Computed values

Pd7Ge (Fm-3m) by HSE06 => volume 14.8 Å³/atom
Zn2PbSe4 (I-42m) by MS1 => volume 27.0 Å³/atom
TlCaO6I (P312) by MACE-MPA-0 (machine-learned potential) => volume 14.7 Å³/atom
Os7W6 (R-3m) by PET-OMat-S (machine-learned potential) => volume 15.7 Å³/atom
AuBaP (I-4m2) by LDA => volume 24.4 Å³/atom
Co2RhMgC (P4/mmm) by SevenNet-0 (machine-learned potential) => volume 11.8 Å³/atom
TaAl2N3O (Immm) by MACE-MPA-0 (machine-learned potential) => volume 12.3 Å³/atom
ordered Sn0.25Si0.75Te2 (C2) by r²SCAN => volume 36.3 Å³/atom
Lu2Pb2O5 (P4/mmm) by MACE-MPA-0 (machine-learned potential) => volume 16.4 Å³/atom
Zr2Nb2Cr6CoNi (P2/m) by r2SCAN+rVV10 => volume 13.9 Å³/atom
Ir2VYSb2 (Pmn21) by PBEsol => volume 20.3 Å³/atom
BiSbSe3 (Pm) by PBEsol => volume 29.5 Å³/atom
Sn4PbSe5 (C2/m) by GAM => volume 30.9 Å³/atom
VNbLu2O8 (I-4m2) by r²SCAN => volume 13.5 Å³/atom
InPd (Pm-3m), (110) plane strained biaxially by +2.4% by PET-OMat-S (machine-learned potential) => volume 18.5 Å³/atom
Nb3B2 (P4/mbm), +1% [110] uniaxial strain by r²SCAN => volume 12.7 Å³/atom
Al2GaSb3 (P3m1), P3m1 chemical order, 17% hetero-pairs by PBEsol => volume 28.9 Å³/atom
ordered Be3Cd0.5Hg0.5S4 (F-43m) by LDA => volume 16.2 Å³/atom
In2Au2Ni (P-3m1) by PBEsol => volume 18.9 Å³/atom
Ba2BiTaO6 (C2/m), +2% uniaxial strain along [100] by PBEsol => volume 15.7 Å³/atom
Zn3Cu2CaO6 (P31m) by PBEsol => volume 12.3 Å³/atom
AlGa6Sb3As4 (Imm2) by PBEsol => volume 25.2 Å³/atom
Ag2PbSnO4 (P-6m2) by PBEsol => volume 16.4 Å³/atom
FeMgC2O6 (R-3) by r²SCAN => volume 9.4 Å³/atom